First-principles data

Formula & Symmetry & Functional & Energy of formation [eV per atom] \\
\hline
Hg$_5$NaPd$_3$ & P6/mmm & r2SCAN & -0.2 \\
PtSSi & R3m & r2SCAN+D4 & -0.6 \\
Mn$_2$NbP$_{12}$ & C2/c & r2SCAN & -0.4 \\
Ge$_4$I$_4$O$_3$Rb$_8$S$_{13}$Sb$_4$ & P1 & r2SCAN+rVV10 & -1.0 \\
ErNaO$_2$ & C2/c & r2SCAN & -3.1 \\
LiO$_2$ & Cmc2$_1$ & r2SCAN & -0.9 \\
CaO$_8$Ta$_2$Th & C2 & PBEsol & -3.3 \\
Ga$_4$GeNb$_4$O$_{48}$Sb$_4$Sc$_4$Ti$_7$ & Cm & r2SCAN & -2.7 \\
Ti2TaS6 & P-31m & r2SCAN & -1.4 \\
In3SbTe3 & Cm & r2SCAN+rVV10 & -0.3 \\
MgPtSn & F$\bar{4}$3m & r2SCAN & -0.7 \\
Cr$_2$GdO$_6$Sb & Pc & r2SCAN & -2.4 \\
La$_2$N$_3$O$_3$WY & P2$_1$ & r2SCAN & -2.4 \\
Mg$_2$O$_9$SnTa$_2$ & C2/c & HSE06 & -2.6 \\
Al2SnO5 & Cmcm & r2SCAN & -2.7 \\
Ga3Al5O12 & Pm & HSE06 & -2.7 \\